Calculated properties

- Zn5S2Se2Te (space group R3m), biaxial ε∥ = +1.5%, (10-10) plane: r²SCAN softest optical mode frequency at q = 0 (negative if unstable) 36.34 cm-1
- YRbS2 (space group P6_3/mmc), biaxial ε∥ = +2.25%, (10-10) plane: LDA softest optical mode frequency at q = 0 (negative if unstable) 45.90 cm-1
- CuNaS (space group P6_3/mmc): vdW-DF-cx softest optical mode frequency at q = 0 (negative if unstable) 75.33 cm-1
- Al2Sr3O6 (space group I4/mmm): PET-OMAD-S+D3(BJ) (machine-learned potential) softest optical mode frequency at q = 0 (negative if unstable) 98.62 cm-1, lattice thermal conductivity (κxx + κyy + κzz)/3 at room temperature 8.969 W/m·K, in-plane (⊥ c) lattice thermal conductivity at room temperature 10.37 W/m·K, c-axis lattice thermal conductivity at room temperature 6.175 W/m·K, lattice thermal conductivity (κxx + κyy + κzz)/3 at room temperature with one isotope per element 8.999 W/m·K